DFT results

DFT-PBEsol gives tantalum at the Σ17 (410)[001] symmetric tilt boundary in face-centered cubic copper (one solute atom per 0.79 nm²) (remark: the same calculation in r2SCAN missed its lab check) an E_seg,min (from a bulk Cu substitutional site, negative if bound) of -1.09 eV.